Calculated properties

1. bulk BaF2 (Fm-3m), etch reaction BaF2(s) + H2(g) → BaHF(g) + HF(g): r2SCAN+rVV10 overall reaction energy, normalized per atom removed 6.44 eV
2. reaction AlH3(N(CH3)3)* → AlH3* + N(CH3)3* on Mo(110) precovered with 2.9 (CH3)3CN per nm², A = 1.75 nm²: optB88-vdW//rev-vdW-DF2 (remark: the same calculation in rev-vdW-DF2 missed its lab check on clean surfaces' barriers; only an estimate, as no saddle converged) transition-state energy referenced to the vapour-phase reactant -1.35 eV
3. 4H-silicon carbide, Mg-for-Si substitution adjacent to a P-for-C substitution, 4H polytype, charge 0, spin 1/2, on the quasi-cubic site of C and the quasi-cubic site of Si, about Cs symmetry, nucleus: Si with 4 C at 1.85 to 1.89 Å, 1.85 Å from the atom with the most spin, mean of 2 alike: r2SCAN on HSE06 geometries Voronoi spin population of the atom -0.002 electrons
4. perovskite LaLuO3, (110) film at 0% biaxial strain, space group P-1, pseudocubic axes a ≤ b: PBEsol on r2SCAN+rVV10 geometries (remark: this method missed its lab check) clamped-ion permittivity ε∞,a 4.72, high-frequency relative permittivity ε∞ in the b direction 4.52, ε∞ along c 4.72
5. the reaction CH3NC(CH3)NCH2* → CH3NC(CH3)N* + CH2* on Ni/Si-terminated NiSi(010) (axes b < a < c): optB88-vdW//rev-vdW-DF2 (remark: the same calculation in rev-vdW-DF2 missed its lab check) activation energy from the adsorbed reactant 1.31 eV, transition-state energy referenced to the vapour-phase reactant -2.52 eV
6. (101)-oriented alpha-cristobalite SiO₂ with 4.9 Q3 Si-OH surface sites per nm², band of the O-H stretch of hydrogen-bonded OH bonded to Hf (mixed with the O-H stretch of weakly hydrogen-bonded OH bonded to Si; one mode per cell) at the reacting site after the step O-HfBr3* + H2O → O-HfBr2(OH)* + HBr (earlier: HfBr4 binds at O-H and loses Br as HBr), simulation cell of 1.6 nm²: r2SCAN+rVV10 (remark: not checked against measurements; the product may have lower forms) absolute IR intensity A per cell (E-field perpendicular to the surface) 38 km/mol
7. monoclinic zirconia (P2₁/c), Pd-for-Zr substitution, spin magnetic moments of 1 and 0 μB in charge states -1 and -2, respectively, metastable in charge state -2: DD-r2SCAN + one-dimensional multiphonon theory with HSE06 coupling (remark: a lower electronic state was found; such values missed their lab check badly, and real capture can be far faster) σn(T = 300 K) for direct multiphonon capture of an electron at a defect of charge -1 6e-22 cm²
8. t-BaTiO₃(001) (space group P4mm) between Rh-terminated RhAl(001) electrodes in short circuit, single-domain BaO-terminated slab, 17 cation layers thick, CsCl-type RhAl constrained to the slab's in-plane lattice, abrupt contacts: self-consistent HSE06 on r2SCAN+rVV10 geometries (remark: the same calculation in HSE06 missed its lab check; the electrode is strained by up to 5.7%; a hybrid is unreliable in the metal) n-type SBH (polarization away from the interface) 0.97 eV, electron barrier height for polarization directed toward the interface 0.91 eV, Φp (P pointing away from the interface) 2.36 eV, p-type SBH (polarization into the interface) 2.42 eV
9. clean Co(0001), adsorbed product of the step H2O → OH* + H* (H2O dissociates at a bond to H), 1.19 nm⁻² coverage: r2SCAN on r2SCAN+rVV10 geometries (remark: the product may have lower forms) work function with the adsorbate present 4.47 eV
10. reaction Ir(C2H4)2(Cp)* → Ir(C2H4)2* + (Cp)* on Ir(211): harmonic transition-state theory on rev-vdW-DF2 (remark: this method missed its lab check on barriers; an adsorbate's ring lies on the surface, and has nearly left its metal; the saddle has no imaginary mode on a rigid slab; it probably has a faster way to split) log10 of the forward rate constant in s⁻¹ at 200 °C 12.4, log10 of the forward rate constant in s⁻¹ at 300 °C 12.4, log10 of the forward rate constant in s⁻¹ at 400 °C 12.4
11. a-InGaZnO (In:Ga:Zn = 5:1:3), O atom (bonded to 1 Ga and 3 Zn; 2.92 Å from the defect) at interstitial H (charge -1; as H on metal; nearest metals Zn at 1.7 Å, Zn at 1.9 Å, In at 2.3 Å, Ga at 2.4 Å and Zn at 3.1 Å): LAK on r2SCAN geometries (remark: such values missed their lab check; a learned potential made the glass; usually not the lowest form at this charge; the sign means little, as η is near 1) electric quadrupole coupling constant C_Q of the O-17 nucleus -1.40 MHz
12. aluminum nitride (AlN), Zr-for-Al substitution adjacent to a missing N atom, charge -2, atom: N with 3 Al at 1.85 to 1.88 Å and 1 Zr at 2.22 Å, 2.2 Å from the defect: PBEsol ΔSCF on r2SCAN geometries (remark: such values missed their lab check) N 1s XPS chemical shift relative to the defect-free host -1.30 eV